Simulation summary

formula  symmetry  system  theory  remark  result
MgSnTe2  P3m1  -  r2SCAN meta-GGA  doubtful  mean electron mass 0.42 m_e
BaAlInSe2Te2  Ama2, no. 40  -  r2SCAN meta-GGA  -  density 4.767 g/cm³; mean distance to the nearest neighbour 2.666 Å; lattice constant a 11.97 Å; lattice constant b 11.85 Å; lattice constant c 6.801 Å; mean distance from Al to its 4 nearest neighbours 2.531 Å
NbAu  Pmma  -  DFT (PBEsol)  -  lowest optical phonon at the zone centre (negative if imaginary) 78.02 cm⁻¹
Al4AsS3  I4/mmm  +2.4% uniaxial strain along [001]  rVV10  -  density of states within about 0.2 eV of the Fermi level 0.326 states/eV per atom
manganese arsenide Mn2As  P4/nmm, no. 129  on the lattice of Mn2Sb  PBEsol+SOC  -  computed band gap 0.0 eV
hafnium titanium nitride Hf2TiN2  C2/m, no. 12  -  HSE06 hybrid DFT  -  volume 13 Å³/atom
lanthanum carbide La3C  R-3m, no. 166  -  DFT (PBEsol)  -  elastic Debye temperature 150.2 K
Al4PAsSb2  Pmm2  -  SevenNet-l3i5 (machine-learned potential)  without LO-TO splitting  top optical phonon 369 cm-1
Pb4SSe2Te  P2/m, no. 10  -  BEEF-vdW  doubtful  hole mass (harmonic mean over directions) 0.144 m_e
Al3Rh3Ni2PdZn3  Imm2, no. 44  -  AM05  doubtful: it includes the strain energy of another functional's geometry  energy of mixing from AlRhPdZn and AlRhNiZn in the F-43m structure 2.660 meV/atom
TiTaVRh intermetallic  F-43m, no. 216  -  rSCAN  -  density of states within about 0.2 eV of the Fermi level 1.018 states/eV per atom; mean Fermi velocity 2.705 10⁵ m/s
SrMg5As4  P-3m1  -  DFT (PBEsol)  -  elastic constant C13 28.34 GPa; elastic constant C33 91.43 GPa; elastic constant C44 31.83 GPa; Poisson's ratio (Hill average) 0.267; longitudinal speed of sound in a polycrystal 5.018 km/s; transverse speed of sound in a polycrystal 2.828 km/s